Simulation summary

With r2SCAN, we obtain for the Rh-Pd compound RhPd (I4₁/amd) (under uniaxial strain of +2% in the [001] direction) a ⟨ε_⊥⟩ of -0.686 %.
Calculations on the Fe-Co-Al compound FeCo₃Al₂ (P4/mmm) (under uniaxial strain of +1% in the [001] direction) with PBEsol yield a ⟨ε_⊥⟩ of -0.334 %.
With r2SCAN+D3(BJ), we obtain for 1T-NbS₂ (P-3m1) (under uniaxial strain of +1.2% in the [1-100] direction) a ⟨ε_⊥⟩ of -0.249 %.
With HSE06, we obtain for Cd2InSbO6 (R3) (+0.75% uniaxial strain along [0001]) a ⟨ε_⊥⟩ of -0.182 %.
Calculations on S1 Se7 Ta1 W3 (P3m1) (under uniaxial strain of -0.5% in the [11-20] direction) with r2SCAN+D3(BJ) yield a ⟨ε_⊥⟩ of 0.095 %.
With PBEsol, we obtain for PbMn₂Cl₆ (lead manganese chloride) (P-31m) (under uniaxial strain of -1% in the [0001] direction) a ⟨ε_⊥⟩ of 0.312 %.
Calculations on Al2 As5 Ga5 Sb2 (R3m) (under uniaxial strain of +4.5% in the [0001] direction) with r2SCAN yield a ⟨ε_⊥⟩ of -0.733 %.
Calculations on the Ba-Zn-Pb compound BaZnPb₂ (I4/mmm) (under uniaxial strain of +0.5% in the [110] direction) with r2SCAN yield a ⟨ε_⊥⟩ of -0.154 %.
Calculations on IrAgCu2Al4 (P3m1) (-0.8% uniaxial strain along [0001]) with r2SCAN yield a ⟨ε_⊥⟩ of 0.156 %.
With r2SCAN, we obtain for Ge2 O7 Sr3 (I4/mmm) (under uniaxial strain of -1.5% in the [110] direction) a ⟨ε_⊥⟩ of 0.306 %.
With r2SCAN+D3(BJ), we obtain for Hf3Ti2Se9Te (P3m1) (-3% uniaxial strain along [11-20]) a ⟨ε_⊥⟩ of 0.578 %.
Calculations on trigonal BaSi2 (P-3m1) (-3% uniaxial strain along [1-100]) with r2SCAN yield a ⟨ε_⊥⟩ of 0.910 %.